[r²SCAN + T-matrix and Boltzmann transport] rhombohedral indium gallium zinc oxide (ZnInGaO₄) (R3m, no. 160), Pt_In, ordered host, 1×10²⁰ defects per cm³ in charge state +1, excluding free-carrier scattering (remark: this method missed its lab check on dopants that give free carriers; the defect's scattering is probably a little low; the real, disordered material conducts heat much less well): mean phonon-defect scattering rate from the force-constant change alone (0.5 THz) = 0.0090 ns⁻¹, mean phonon-defect scattering rate from the force-constant change alone (1 THz) = 0.14 ns⁻¹, mean phonon-defect scattering rate from the force-constant change alone (1.5 THz) = 0.81 ns⁻¹
[HSE06-D3(BJ)//r²SCAN+rVV10] α-cristobalite SiO₂(101) with 4.9 Q3 silanols (single Si-OH) per nm², reaction O-H* + VOCl3 → O-VCl3(OH)* (addition across a double bond), 1.63 nm² slab cell (remark: not checked against measurements): adsorption energy before reaction (negative if bound) = -0.56 eV, reaction energy (from the separated reactants to the product) = -0.11 eV